First-principles data

## Ca2HfVO6 (C2/m)
r²SCAN+U results
electron band mass: 1.30 m₀

## Li4NdHo3Se8 (R-3m)
DFT-r2SCAN results
electron band mass: 0.49 m₀

## LuOI (P4/nmm)
r²SCAN+rVV10 results
electron band mass: 2.00 m₀

## Na2CuMnBr6 (P1)
r²SCAN+U+rVV10 results
electron band mass: 29.00 m₀

## C7H11N3O4 (P21)
r²SCAN+rVV10 results
electron band mass: 14.00 m₀

## Rb2TeO4 (Ama2)
DFT-r2SCAN results
electron band mass: 0.65 m₀

## Mg2CdSeS2 (Cmc21)
r²SCAN+rVV10 results
electron band mass: 0.25 m₀

## Cs3HgH5 (I4/mcm)
DFT-r2SCAN results
electron band mass: 0.89 m₀